Computed values

Task: estimate the r2SCAN meta-GGA result for Sn(Al) in Al₇BN₈ (Cm, monoclinic) (atomically ordered alloy, substitution at the 4b Wyckoff site, 4 neighbouring N atoms, average site–N distance 1.90 Å).
Answer: distance from the Sn atom to its nearest neighbour, N (charge 0) 2.07 Å, displacement of the Sn atom from the lattice site (charge 0) 0.21 Å, distance from the Sn atom to its nearest neighbour, N (charge -1) 2.11 Å and displacement of the Sn atom from the lattice site (charge -1) 0.33 Å

Q: What does DD-RSH-CAM give for Sn on B's site in BN (F-43m)?
A: The distance from the Sn atom to its nearest neighbour, N (charge 0) is 1.88 Å and the displacement of the Sn atom from the lattice site (charge 0) is 0.11 Å.

Q: What does r2SCAN meta-GGA give for Sn on Si's site in α-Si3N4 (P31c) (on the 6c site with 4 N neighbours at a mean 1.74 Å) (remark: this charge state isn't settled)?
A: The distance from the Sn atom to its nearest neighbour, N (charge +1) is 1.94 Å and the displacement of the Sn atom from the lattice site (charge +1) is 0.15 Å.

Q: What does r2SCAN meta-GGA give for Sn(Al) in YAl₃N₄ (Cm, monoclinic) (alloy with ordered site occupancy, 2a crystallographic site with 4 adjacent nitrogen atoms, 1.96 Å away on average) (remark: this charge state isn't settled)?
A: The distance from the Sn atom to its nearest neighbour, N (charge 0) is 2.13 Å, the displacement of the Sn atom from the lattice site (charge 0) is 0.08 Å, the distance from the Sn atom to its nearest neighbour, N (charge -1) is 2.18 Å and the displacement of the Sn atom from the lattice site (charge -1) is 0.15 Å.

Q: What does DD-RSH-CAM give for Sn(Al) in ordered Ga₀.₁₂₅Al₀.₈₇₅N (Cm, monoclinic) (atomically ordered alloy, substitution at the 4b Wyckoff site, 4 neighbouring N atoms, average site–N distance 1.89 Å)?
A: The distance from the Sn atom to its nearest neighbour, N (charge +1) is 2.01 Å, the displacement of the Sn atom from the lattice site (charge +1) is 0.02 Å, the distance from the Sn atom to its nearest neighbour, N (charge -1) is 2.13 Å and the displacement of the Sn atom from the lattice site (charge -1) is 0.09 Å.

Task: estimate the HSE06 hybrid DFT result for Sn(Al) in ordered Sc₀.₁₂₅Al₀.₈₇₅N (Cm, monoclinic) (alloy with ordered site occupancy, 2a crystallographic site with 4 adjacent nitrogen atoms, 1.91 Å away on average).
Answer: distance from the Sn atom to its nearest neighbour, N (charge +1) 2.01 Å, displacement of the Sn atom from the lattice site (charge +1) 0.03 Å, distance from the Sn atom to its nearest neighbour, N (charge -1) 2.11 Å, displacement of the Sn atom from the lattice site (charge -1) 0.24 Å, distance from the Sn atom to its nearest neighbour, N (charge -2) 2.27 Å and displacement of the Sn atom from the lattice site (charge -2) 0.26 Å